Simulation summary

We ran SevenNet-l3i5+D3(BJ) (machine-learned potential) on tetragonal Na2HF in P4/mmm, #123 and found that its E_f is -1.54 eV/atom.
When monoclinic Si3CO8 in C2, #5 is calculated with PBEsol, the E_f is -2.35 eV/atom.
We ran optB86b-vdW on monoclinic HfSnSe4 in C2/m, #12 (remark: doubtful: it includes the strain energy of another functional's geometry) and found that its E_f is -0.81 eV/atom.
We ran LDA on triclinic MnReS4 in P-1, #2 and found that its E_f is -0.82 eV/atom.
When an ultrathin sheet of monoclinic BiSb3Se2Te4 in Pm, #6 (1-layer-thick film) is calculated with PBE+D3(BJ), the E_f is -0.13 eV/atom.
We ran PET-MAD-S 1.6 (machine-learned potential) on monoclinic Pd3PtGe2Si2 in Pm, #6 and found that its E_f is -0.50 eV/atom.
When FeSi-type RuSi in P213, #198 is calculated with PBEsol, the E_f is -0.71 eV/atom. Experimentally, RuSi (phase not stated) has a formation enthalpy of -67 kJ/mol (298 K).
We ran vdW-DF2 on monoclinic In2Ge2O7 (remark: doubtful: it includes the strain energy of another functional's geometry) and found that its E_f is -1.53 eV/atom.
We ran r2SCAN on rhombohedral Cu3TaSe3S in R3m, #160 (remark: doubtful: it includes the strain energy of another functional's geometry) and found that its E_f is -0.64 eV/atom.
We ran PBE+D3(BJ) on 2H-SnS2 in P-3m1, #164 and found that its E_f is -0.56 eV/atom. When it is measured, the formation enthalpy is -167 kJ/mol (298 K).
We ran PBE on trigonal MoSeTe in P-3m1, #164 (remark: doubtful: it includes the strain energy of another functional's geometry) and found that its E_f is -0.45 eV/atom.
We ran PBE on monoclinic Hf2PbSi3N8 in C2, #5 (remark: doubtful: it includes the strain energy of another functional's geometry) and found that its E_f is -0.76 eV/atom.
When orthorhombic ScTaO4 in Cmmm, #65 is calculated with MACE-MPA-0 (machine-learned potential), the E_f is -3.33 eV/atom.
When MgAgAs-type ScAuSn is calculated with PBEsol, the E_f is -0.83 eV/atom.
When monoclinic ordered GeSe0.5S1.5 in Cm, #8 is calculated with PET-OMAD-S (machine-learned potential) (remark: doubtful: it includes the strain energy of another functional's geometry), the E_f is -0.27 eV/atom.
When monoclinic Mo4SSeTe6 in Pm, #6 is calculated with PBE+D3(BJ), the E_f is -0.34 eV/atom.
When L21 LaCu2In is calculated with r2SCAN, the E_f is -0.29 eV/atom.
We ran r2SCAN on monoclinic YSc4GaN6 in P2/m, #10 (remark: doubtful: it includes the strain energy of another functional's geometry) and found that its E_f is -1.75 eV/atom.
When monoclinic Sn2GeSiO8 in C2/m, #12 is calculated with r2SCAN, the E_f is -2.05 eV/atom.
When rhombohedral Na3Ag2Cl5 in R-3m, #166 is calculated with PBE, the E_f is -1.27 eV/atom.
We ran r2SCAN on CdHgS2 in Cm (remark: doubtful: it includes the strain energy of another functional's geometry) and found that its E_f is -0.49 eV/atom.
When monoclinic Al5InP3As3 in Cm, #8 is calculated with PET-OMat-S (machine-learned potential), the E_f is -0.49 eV/atom.
When a sheet of PbHgSe2 in R3m (1 layer) is calculated with r2SCAN+D3(BJ), the E_f is -0.18 eV/atom.
We ran PBEsol on WMo in Cmmm and found that its E_f is 0.00 eV/atom.
When rhombohedral BiFeO3 is calculated with r2SCAN (remark: not the ground state), the E_f is -1.45 eV/atom.
When monoclinic InAl2AsSb2 in Cm, #8 is calculated with revTPSS (remark: doubtful: it includes the strain energy of another functional's geometry), the E_f is -0.15 eV/atom.
We ran PBEsol on Al6As5P in Cm and found that its E_f is -0.46 eV/atom.
When monoclinic ordered Cs1.5K0.5Se3 in Cm, #8 is calculated with PBE, the E_f is -0.82 eV/atom.
When Cs2PtC2 in P-3m1 is calculated with PBE (remark: doubtful: it includes the strain energy of another functional's geometry), the E_f is -0.12 eV/atom.
We ran PET-MAD-S 1.6 (machine-learned potential) on cubic Ba2AgSb in Fm-3m, #225 and found that its E_f is -0.89 eV/atom.
When tetragonal YOI in P4/nmm, #129 is calculated with LDA, the E_f is -3.26 eV/atom.
When ScInGaN3 in P21/m is calculated with MACE-MPA-0+D3(BJ) (machine-learned potential), the E_f is -0.70 eV/atom.